DFT results

TASK on r²SCAN geometries predicts that germanium-doped R3m InGaZnO$_4$ with a dopant concentration of 3.1×10²¹ cm⁻³ (25% of the zinc sites) (crystal with separate Ga and Zn layers, neutral dopants in a periodic supercell, undoped r2SCAN lattice parameters, C$_s$ site symmetry, without SOC) (remark: not checked against measurements; the host is distorted throughout the cell; the valence band edge is ill-defined) has a shift on doping of the fourth-lowest level into which the valence band edge splits of 1.178 eV and a spectral weight of the fourth-lowest level into which the valence band edge splits of 10 %.
LAK on r²SCAN geometries gives Te-doped 4H-SiC (P6₃mc, 0.781% of C sites substituted, 3.8×10²⁰ cm⁻³) (supercell with periodic neutral dopants, hexagonal site, 4 nearest-neighbour Si, lattice vectors of the undoped host (r2SCAN), site symmetry m, scalar-relativistic (no SOC)) (remark: not checked against measurements; another form is close in energy, and other methods may prefer it) a shift on doping of the fourth-lowest level into which the valence band edge splits of 0.306 eV and a spectral weight of the fourth-lowest level into which the valence band edge splits of 14 %.